Simulation summary

At the rMS-RPBEl level, CrPd3 in I4/mmm (-2.4% biaxial strain in the (001) plane) shows a magnetization M of 0.8 μ_B/atom.